We ran r2SCAN on Zn (C2/m) and found that its closest interatomic contact involving zinc is 2.581 Å.